According to HSE06 on r2SCAN geometries, an O atom (bonded to 1 In and 2 Ga; 3.13 Å from the defect) at an O vacancy (charge 0; the missing O was bonded to 3 In and 1 Zn; nearest metals In at 1.3 Å, In at 2.1 Å, Zn at 2.2 Å, In at 2.9 Å and Ga at 3.0 Å) in amorphous-phase InGaZnO4 (remark: such values missed their lab check; a learned potential made the glass) has an electric quadrupole coupling constant C_Q of the O-17 nucleus of 5.82 MHz.